DFT results

Formula & Space group & Theory & Interband ε2 averaged over 800–2500 nm \\
\hline
Sr2NiZn3Ge4 & P-4m2 & DFT (r2SCAN) & 32 \\
Ni5Pd & Cmmm & DFT (r2SCAN) & 36 \\